With r2SCAN meta-GGA, we obtain for the (110) surface plane of CaAuZn3 in No. 63 (10.2 Å film) a surface energy of 0.80 J/m².
With HSE06 hybrid DFT, we obtain for the (100) surface plane of BaCuAlSi2 in No. 119 (8.7 Å film) (remark: doubtful: it includes the strain energy of another functional's geometry) a surface energy of 0.85 J/m².
Calculations on the (010) surface plane of Sn2Te5 in No. 12 (8.6 Å film) with BEEF-vdW (remark: doubtful: it includes the strain energy of another functional's geometry) yield a surface energy of 0.32 J/m².
Calculations on the (11-20) surface plane of InTeS2 in No. 166 (5.7 Å film) with r2SCAN+D3(BJ)-ATM yield a surface energy of 0.50 J/m².
Calculations on the (11-20) surface plane of Hf2Ni3CuAl2 in No. 156 (10.2 Å film) with PET-OMat-S (machine-learned potential) yield a surface energy of 1.96 J/m².
With PET-OMat-S (machine-learned potential), we obtain for the (11-20) surface plane of SrAuAs in No. 187 (4.4 Å film) a surface energy of 0.68 J/m².
Calculations on the (100) surface plane of Y4ScS4 in No. 87 (8.4 Å film) with HSE06 hybrid DFT (remark: doubtful: it includes the strain energy of another functional's geometry) yield a surface energy of 0.87 J/m².
With DFT (PBEsol), we obtain for the (110) surface plane of TiRuCoAl in No. 216 (4.2 Å film) a surface energy of 2.57 J/m².
Calculations on the (110) surface of Ta3V2C5 in I4/mmm (8.7 Å film) with optPBE-vdW (remark: doubtful: it includes the strain energy of another functional's geometry) yield a surface energy of 1.55 J/m².
Calculations on the (11-20) surface of Ru2Co3Ni in P3m1 (7.8 Å film) with r2SCAN meta-GGA (remark: doubtful: it includes the strain energy of another functional's geometry) yield a surface energy of 2.57 J/m².
With PET-MAD-S 1.6 (machine-learned potential), we obtain for the (100) surface plane of Tl2CdGeS4 in No. 121 (3.8 Å film) a surface energy of 0.28 J/m².
With r2SCAN+SOC, we obtain for the (100) surface plane of ScGeTe in No. 129 (9.6 Å film) (remark: doubtful: it includes the strain energy of another functional's geometry) a surface energy of 0.97 J/m².
With r2SCAN+D3(BJ), we obtain for the (11-20) surface plane of ordered Hg0.4Zn0.6Te in No. 160 (4.4 Å film) (remark: doubtful: it includes the strain energy of another functional's geometry) a surface energy of 0.28 J/m².
With EAM (force field), we obtain for the (110) surface of Co4PtNi in Pmm2 (4.1 Å film) a surface energy of 2.17 J/m².
Calculations on the (100) surface plane of RbMgSb in No. 129 (17.0 Å film) with TM (remark: doubtful: it includes the strain energy of another functional's geometry) yield a surface energy of 0.50 J/m².
Calculations on the (110) surface plane of half-Heusler ScPtSn (9.0 Å film) with DFT (PBEsol) yield a surface energy of 1.37 J/m².
Calculations on the (010) surface plane of PtAg3 in No. 12 (7.1 Å film) with r2SCAN+SOC (remark: doubtful: it includes the strain energy of another functional's geometry) yield a surface energy of 1.27 J/m².
With HSE06 hybrid DFT, we obtain for the (100) surface plane of V7Co in No. 139 (10.3 Å film) (remark: doubtful: it includes the strain energy of another functional's geometry) a surface energy of 2.88 J/m².
Calculations on the (100) surface plane of Ba3Pd2Ga2 in No. 71 (8.7 Å film) with HSE06 hybrid DFT (remark: doubtful: it includes the strain energy of another functional's geometry) yield a surface energy of 0.56 J/m².
Calculations on the (11-20) surface of Mg2Ag3In in P-3m1 (7.0 Å film) with HSE06 hybrid DFT (remark: doubtful: it includes the strain energy of another functional's geometry) yield a surface energy of 0.79 J/m².
Calculations on the (100) surface plane of Mg4NiO5 in No. 12 (17.1 Å film) with SevenNet-l3i5+D3(BJ) (machine-learned potential) yield a surface energy of 3.36 J/m².
Calculations on the (010) surface plane of La6PS5 in No. 12 (6.2 Å film) with HSE06 hybrid DFT (remark: doubtful: it includes the strain energy of another functional's geometry) yield a surface energy of 0.94 J/m².
Calculations on the (100) surface plane of Mg5Sb in No. 65 (8.9 Å film) with BEEF-vdW (remark: doubtful: it includes the strain energy of another functional's geometry) yield a surface energy of 0.65 J/m².
With DFT (PBEsol), we obtain for the (010) surface plane of AgCuSnTe3 in No. 11 (4.3 Å film) a surface energy of 0.33 J/m².
With vdW-DF2, we obtain for the (100) surface plane of SrAg2GaSi in No. 107 (6.7 Å film) (remark: doubtful: it includes the strain energy of another functional's geometry) a surface energy of 0.76 J/m².
With r2SCAN+D3(BJ), we obtain for the (11-20) surface plane of Rb2K2CdP2 in No. 166 (5.8 Å film) a surface energy of 0.30 J/m².
Calculations on the (101) surface plane of ScTi4Rh5 in No. 123 (11.7 Å film) with HSE12s (remark: doubtful: it includes the strain energy of another functional's geometry) yield a surface energy of 2.08 J/m².
Calculations on the (100) surface plane of In3Al2PAs4 in No. 44 (8.3 Å film) with r2SCAN meta-GGA yield a surface energy of 0.68 J/m².
Calculations on the (110) surface of Sr2Pb in Pnma (9.1 Å film) with rev-vdW-DF2 (remark: doubtful: it includes the strain energy of another functional's geometry) yield a surface energy of 0.67 J/m².
Calculations on the (11-20) surface plane of Al2B2P3As in No. 156 (3.5 Å film) with r2SCAN meta-GGA yield a surface energy of 0.37 J/m².
Calculations on the (110) surface of Pd2InAl in P4/mmm (4.3 Å film) with r2SCAN meta-GGA yield a surface energy of 1.17 J/m².
With r2SCAN meta-GGA, we obtain for the (100) surface plane of TlHgCl3 in No. 62 (9.1 Å film) a surface energy of 0.21 J/m².